DFT results

[DFT-r2SCAN] Sb₂SeSTe (P2/m), 2D sheet, layer count 3: electron affinity (EA) = 4.7 eV